DFT results

With DFT-PBEsol, we obtain for a (110) film of YSc2Cu (≈8-Å-thick layer, indices in the ordered crystal's lattice basis) a mean density of states in a window of roughly ±0.2 eV centred on E_F of 1.425 states/eV per atom.

Calculations on Ba2Cu3Se2O2 (space group I4/mmm) with vdW-DF2 yield a mean density of states in a window of roughly ±0.2 eV centred on E_F of 0.248 states/eV per atom.

With HSEsol, we obtain for CrTiCN (space group P4mm) a mean density of states in a window of roughly ±0.2 eV centred on E_F of 0.207 states/eV per atom, a spin polarisation of the electronic states near the Fermi level of 33.15 % and a maximum local spin moment of 2.466 μB.

Calculations on a (100) film of LaAg4Al2 (about 10 Å thick (on the ordered crystal's own axes), with Cu for the outermost Ag) with hybrid DFT (HSE06) (remark: doubtful) yield a mean density of states in a window of roughly ±0.2 eV centred on E_F of 0.383 states/eV per atom.

Calculations on the Fe2NiAs (1 0 0) surface (space group I4/mmm) (thickness t = 7.0 Å) with DFT (LDA) yield a mean density of states in a window of roughly ±0.2 eV centred on E_F of 0.740 states/eV per atom and a maximum local spin moment of 3.023 μB.

Calculations on the (100) surface of YFe2BSi (space group I4mm) (5.6 Å film) with DFT-PBEsol yield a mean density of states in a window of roughly ±0.2 eV centred on E_F of 0.796 states/eV per atom and a maximum local spin moment of 1.984 μB.

With DFT-PBEsol, we obtain for the (10-11) surface of Ag3Te (space group P63/mmc) (10.6 Å film) a mean density of states in a window of roughly ±0.2 eV centred on E_F of 0.188 states/eV per atom.

Calculations on the (010) surface of Pd4Ni2Ge2Si (space group Amm2) (5.4 Å film) with DFT (LDA) yield a mean density of states in a window of roughly ±0.2 eV centred on E_F of 0.457 states/eV per atom.

With HSE03, we obtain for the NaO3 (0 1 0) surface (space group Imm2) (thickness t = 8.1 Å) a mean density of states in a window of roughly ±0.2 eV centred on E_F of 0.264 states/eV per atom.

With DFT-PBEsol, we obtain for the Ca6ZnGa (1 0 0) surface (space group I4/mmm) (thickness t = 10.5 Å) (remark: doubtful) a mean density of states in a window of roughly ±0.2 eV centred on E_F of 0.866 states/eV per atom.

Calculations on the (001) surface of WAl (space group Fd-3m) (10.9 Å film) with mBEEF (remark: doubtful) yield a mean density of states in a window of roughly ±0.2 eV centred on E_F of 0.535 states/eV per atom.

Calculations on the Zr2ZnIn (1 0 0) surface (space group I4/mmm) (thickness t = 10.8 Å) with hybrid DFT (HSE06) yield a mean density of states in a window of roughly ±0.2 eV centred on E_F of 0.752 states/eV per atom.